Simulation summary

The band of the torsion of OH bonded to Si (2 modes per cell) at the reacting site before the step O-HfCl3* + glycol → O-HfCl2(OCH2CH2OH)* + HCl (earlier: HfCl4 binds at O-H and loses Cl as HCl) on Q³ α-cristobalite SiO₂(101) surface (4.9 SiOH nm⁻²) (1.6 nm² surface cell) was studied in r²SCAN+rVV10 (remark: such values missed their lab check in r2SCAN+rVV10; less sure, as it couples to atoms that were held), where its harmonic vibrational frequency of the band's lowest mode equals 482 cm-1, its ω_harm (highest mode of the band) equals 509 cm-1, its ω_harm for an E-field along the surface normal equals 487 cm-1 and its harmonic wavenumber for an electric field parallel to the surface equals 498 cm-1.